Calculations on BiPd2Cs [Pmmn] with r2SCAN+rVV10 yield an average QTAIM charge of Cs of 0.71 e, an average QTAIM charge of Pd of -0.40 e and an average QTAIM charge of Bi of 0.08 e.
Calculations on AlIn4Ag3Sr2 [P-4m2] with DFT-r2SCAN yield an average QTAIM charge of Sr of 1.41 e, an average QTAIM charge of Ag of -0.72 e, an average QTAIM charge of In of -0.28 e and an average QTAIM charge of Al of 0.46 e.